Calculated properties

At the HSE06 hybrid DFT level, ordered Ta₀.₂₅Nb₁.₇₅O₅ (space group Immm, no. 71) shows a calculated band gap of 2.74 eV.

At the r²SCAN+rVV10 level, LiB₆C (space group Amm2, no. 38) shows a bulk modulus B0 of 195 GPa.

According to r2SCAN meta-GGA, the (11-21) surface of Al2Se3 (space group P61) (remark: perhaps lowered by a distortion) has an E_surf of 0.53 J/m2.

According to r2SCAN meta-GGA, intermetallic CaNi₃Zn₈ (space group C2, no. 5) has a formation energy per atom of -0.23 eV/atom.

According to r2SCAN meta-GGA, Zr₃CTe (space group Cmcm, no. 63) has a magnetization M of 0.00 μ_B/atom.

At the the study of a defect in DD-RSH-CAM (with r²SCAN+rVV10's lattice and size correction) level, a hydrogen interstitial in InP₆N₁₁ (space group C2/m, no. 12) shows a Hi donor transition level below the CBM, calculated with DD-RSH-CAM of 0.39 eV, a defect acceptor level above the VBM (DD-RSH-CAM) of 3.43 eV, a min(ET − EV, EC − ET) for the deepest defect level in DD-RSH-CAM of 0.39 eV and a H⁺ interstitial formation energy for EF at the top of the valence band (DD-RSH-CAM, chemical potential set by H₂ gas) of -1.69 eV.

At the r2SCAN meta-GGA level, Y15CuTi15WO56 (space group R-3m) shows a D_calc of 5.14 g/cc, an E_hull (compound itself excluded from the hull) of 17 meV/atom and a cohesive energy of 6.97 eV/atom.

At the DFT (PBEsol) level, spinel V₂GaO₄ shows a bulk modulus B0 of 207 GPa.

At the r²SCAN+rVV10 level, CsVTeO5 (space group P21/c) shows a formation energy per atom of -2.01 eV/atom.

At the r2SCAN meta-GGA level, intermetallic Zr₂Cu₃ (space group I4/mmm, no. 139) (remark: the magnetic order is undecided) shows a max. atomic moment of 0.25 μ_B, a magnetisation μ0M of 0.00 T, an abs(P(EF)) of 0.00 % and an energy advantage of parallel spin alignment over the best alternative arrangement of -2 meV per magnetic atom.

According to HSE06 hybrid DFT, ordered NaIn₀.₅Ga₀.₅Ge₂N₄ (space group P1, no. 1) has a calculated band gap with SOC of 2.88 eV.

According to r2SCAN meta-GGA, lanthanum neodymium oxide (La₅Nd₂O₁₀) (space group P6₃/mmc, no. 194) has a formation energy per atom of -3.55 eV/atom.